At the DFT-HSE06 level, ordered ScSb0.5As0.25P0.25 (P-3m1, no. 164) shows an E_f of -1.4 eV atom⁻¹.
At the DFT (LDA) level, W3C2 (Cmcm, no. 63) (remark: doubtful: it includes the strain energy of another functional's geometry) shows an E_f of 0.0 eV atom⁻¹.